First-principles data

Crystal & Symmetry & System & Method & Result \\
\hline
LaSn₂Sb & P4/mmm, No. 123 & - & r2SCAN+D3(BJ) & density of states within about 0.4 eV of the Fermi level 0.561 states/eV per atom \\
ScGeSbSe₄ & R3m, No. 160 & point defect V_Se⁰ (next to 3 Ge), 28-atom cell & r2SCAN & density of states within about 0.4 eV of the Fermi level 0.353 states/eV per atom \\
Sr₂ScZrO₆ & C2/m, No. 12 & point defect N_O (3-fold site), 1 in 18 & LDA & density of states within about 0.4 eV of the Fermi level 0.649 states/eV per atom \\
RuRh2Pt & I4/mmm & Zn substituting for Pt, 20% Zn & r2SCAN+SOC & density of states within about 0.4 eV of the Fermi level 1.033 states/eV per atom \\
Hf₂Si (dihafnium silicide) & I4/mcm, No. 140 & - & OFR2 & density of states within about 0.4 eV of the Fermi level 0.445 states/eV per atom \\
PtTa₂S₄Se₂ & - & nanosheet & r2SCAN & density of states within about 0.4 eV of the Fermi level 0.123 states/eV per atom \\
Hf₂Ti₂VSe₁₀ & C2/m, No. 12 & - & rVV10 & density of states within about 0.4 eV of the Fermi level 0.386 states/eV per atom; spin polarisation near the Fermi level 45.73 %; shear modulus (Hill average) 20.69 GPa; Young's modulus (Hill average) 52.40 GPa; largest spin moment on one atom 1.231 μB; Poisson's ratio (Hill average) 0.266 \\
Ti₂C (dititanium carbide) & I4₁/amd, No. 141 & point defect Sb_Ti, 1 in 16 & r2SCAN+SOC & density of states within about 0.4 eV of the Fermi level 0.555 states/eV per atom \\
SrRh₄Ga₆ & P6̄m2, No. 187 & - & HSE06 & density of states within about 0.4 eV of the Fermi level 0.341 states/eV per atom \\
ZrTi₃Zn₈ & P3m1, No. 156 & point defect Cu_Zn (site 1 of 4), 1 in 24 & PBEsol & density of states within about 0.4 eV of the Fermi level 0.717 states/eV per atom; spin polarisation near the Fermi level -9.80 %; net spin moment of the cell 13.87 μB; largest spin moment on one atom 1.131 μB \\
Ca2Ir3Si & R-3m & neutral H interstitial, 24-atom cell & optB86b-vdW & density of states within about 0.4 eV of the Fermi level 0.599 states/eV per atom \\
Mn₂IrCo₂NiGa₂ & P4̄m2, No. 115 & - & r2SCAN+rVV10 & density of states within about 0.4 eV of the Fermi level 0.409 states/eV per atom; spin polarisation near the Fermi level 35.50 %; largest spin moment on one atom 3.396 μB \\